Computed values

monoclinic ZrO2, chlorine-on-oxygen substitution next to an yttrium-on-zirconium substitution (Cl_O–Y_Zr), charge -1, spin 1/2, on the O site with 3 Zr at a mean 2.09 Å, about C1 symmetry, nucleus: Zr with 7 O at 2.00 to 2.34 Å, 3.29 Å from the atom with the most spin
functional: DD-PBE0 on HSE06 geometries
remark: not checked against measurements
quadrupole coupling eQVzz/h of ⁹¹Zr: 24.3 MHz